[optB88-vdW//rev-vdW-DF2] the reaction CH3CH2OH* → CH3CH2O* + H* on Ru(0001) precovered with 1.3 dmbd per nm², 1.59 nm² cell, dmbd: 2,3-dimethylbutadiene (remark: the same calculation in rev-vdW-DF2 missed its lab check on clean surfaces' barriers; the clean surface's cell may differ in width): TS energy shift, covered minus clean surface, gas-referenced = 0.03 eV
[r2SCAN+rVV10//rev-vdW-DF2] reaction Rh(acac)(cod)* → Rh(acac)* + cod* on Rh(211) precovered with 1.1 acac per nm², 1.78 nm² cell, acac: acetylacetonate, cod: 1,5-cyclooctadiene (remark: the same calculation in rev-vdW-DF2 missed its lab check on clean surfaces' barriers; the barrier may be far too high, as the path may not begin at the reactant's lowest pose; close to its periodic image, so may depend on the cell's size; the clean surface was searched harder than the layer; DFT didn't follow the whole path; the slab's lower magnetic state isn't used): TS energy shift, covered minus clean surface, gas-referenced = 0.65 eV
[optB88-vdW//rev-vdW-DF2] reaction Mo((CH3)3CN)2Cl2* + B* → Mo((CH3)3CN)2Cl* + BCl* on Mo(110) precovered with 24.0 B per nm², supercell area of 1.75 nm² (remark: the same calculation in rev-vdW-DF2 missed its lab check on clean surfaces' barriers; the barrier may be far too high, as the path may not begin at the reactant's lowest pose; the search may have missed a lower arrangement of the layer; the clean surface was searched harder than the layer; the clean surface's cell may differ in width): TS energy shift, covered minus clean surface, gas-referenced = 2.88 eV